DFT results

Within r²SCAN, K4MgCdSn2 (P-6m2) is found to have a solar absorptance at zero transmittance of 57 %, a light transmittance τv of a 10 nm layer of 25 %, a width of the hyperbolic frequency range of 0.00 eV and an average imaginary part of the interband relative permittivity (800–2500 nm) of 10.
Within r²SCAN, Na2CdSn (P63/mmc) is found to have a solar absorptance at zero transmittance of 52 %, a light transmittance τv of a 10 nm layer of 15 %, a width of the hyperbolic frequency range of 0.00 eV and an average imaginary part of the interband relative permittivity (800–2500 nm) of 8.6.